Calculated properties

reaction ScCp3(g) + 1/2 Si3H8(g) → ScSi(s) + 1/2 cyclo[CH(SiH3)CHCHCHCH](g) + 5/2 CpH(g) by ωB97M(2) with measured sublimation enthalpies and rev-vdW-DF2's formation energy of the solid (remark: the same calculation in ωB97M-V missed its lab check) → reaction enthalpy at 298 K 1.42 eV
ligand redistribution WH₂Cl₄(g) + SiH₄(g) → WH₃Cl₃(g) + SiH₃Cl(g) by PBE0-D3(BJ)//ωB97X-D3(BJ) (remark: not checked against measurements) → enthalpy change of the reaction at 298 K -46.2 kJ/mol
rutile titania [#136], cobalt substituting for titanium, charge -1, spin 2, about D2h symmetry, nucleus: O with 2 Ti at 1.90 Å and 1 Co at 2.01 Å, 2.01 Å from the atom with the most spin, mean of 4 alike by PBEsol on HSE06 geometries (remark: the ground state is unsure) → isotropic hyperfine interaction with the oxygen-17 nucleus -12.0 MHz, anisotropic ¹⁷O hyperfine coupling constant b (A∥ = a + 2b) -2.55 MHz, C_Q(¹⁷O) -1.76 MHz, site spin magnetisation (Voronoi-cell integration) 0.130 electrons
gas-phase dissociative ionization e⁻ + P(NHMe)3 → P(NHMe)2⁺ + NHMe + 2 e⁻ by B2GP-PLYP-D3(BJ)//ωB97X-D3(BJ) (remark: not checked against measurements) → 0 K thermochemical limit for the reaction 8.70 eV
Si₃H₈* scission to SiH₃SiH₂SiH₂* + H* over Ni-terminated δ-phase Ni₂Si (100) (lattice axes b < a < c) carrying 2.9 preadsorbed PF₃ per nm², supercell area of 1.05 nm² by r²SCAN+rVV10//rev-vdW-DF2 (remark: the same calculation in rev-vdW-DF2 missed its lab check on clean surfaces' barriers; the layer rearranges into a higher form than its reference, and a lower one may exist; an adsorbate has partly split) → reverse barrier referenced to the products adsorbed separately 0.39 eV
aluminum nitride, antimony substituting for nitrogen, spin state with total moment 2 μB for defect charge +2 and 1 μB for defect charge +1 by HISS (remark: the spin is unsure; such values missed their lab check) → luminescence band width at 0 K for capture of an electron by the defect with charge +2 0.53 eV, emission linewidth at 0 K for hole capture by the +1 charge state 0.50 eV
amorphous mixed oxide of indium, gallium and zinc in the atomic proportions 1:3:2, O atom (neighbours Ga at 1.87 Å (which has 4 O), Zn at 2.02 Å (5 O), Zn at 2.04 Å (4 O)), quenched, defect-free, sample ID 7, 1 eV broadening applied, energy calibrant: measured ZnO peak by r²SCAN with a full core hole (remark: such values missed their lab check; a learned potential made the glass) → oxygen K-edge photoabsorption onset (defined by σ reaching 0.25 Mb) 531.98 eV, O K-edge XAS centroid (528–548 eV) 538.69 eV, energy position of peak 1 of 6 in the O K-edge X-ray absorption near-edge structure 534.0 eV, energy of the 2nd of 6 maxima in the oxygen K-edge X-ray absorption spectrum 537.2 eV, O K-edge photoabsorption peak location (no. 3 of 6) 539.3 eV, O K-edge XAS peak position (4th of 6 peaks) 541.5 eV
aluminum antimonide, platinum substituting for aluminum by DD-RSH-CAM → luminescence band width at 300 K for capture of an electron by the defect with charge 0 0.24 eV
gaseous Sn(NMe2), name: (dimethylamido)tin by binary-encounter-Bethe (BEB) theory on Hartree-Fock orbitals with an ωB97M-V threshold (remark: this method missed its lab check) → maximum total EI cross section 12.5 Å²
W replacing Al at the coincidence heterointerface of Al₃Sc(111) and the Ta-terminated (0001) face of WC-prototype TaN, optimal segregation site, A = 0.87 nm² per solute, coincidence lattice of 1:4 surface meshes, azimuthal rotation 0°, TaN strained by -1.6% and -1.6% by DFT-r2SCAN (remark: an idealized interface, with no sites tried inside the TaN) → shortest W-Ta distance from the solute 2.76 Å, shortest W-Al distance from the solute 2.83 Å, shortest W-Sc distance from the solute 2.95 Å, shortest W-N distance from the solute 3.65 Å, Voronoi atomic volume of segregated W 17.0 Å^3
amorphous In-Ga oxide (In:Ga = 2:1), O atom (bonded to 3 In; 3.78 Å from the defect) at interstitial H (charge +1; as a hydroxyl; nearest metals In at 2.5 Å, In at 2.5 Å, In at 2.6 Å, In at 2.9 Å and Ga at 3.0 Å) by LAK on r²SCAN geometries (remark: such values missed their lab check; a learned potential made the glass) → C_Q(¹⁷O) 4.34 MHz
amorphous mixed oxide of indium, gallium and zinc in the atomic proportions 1:1:2, O atom (bonded to 2 Ga and 1 Zn at 1.81 to 1.97 Å), no defects, quench #8 by DFT-r2SCAN (remark: such values missed their lab check; a learned potential made the glass) → C_Q(¹⁷O) 4.82 MHz, η_Q 0.69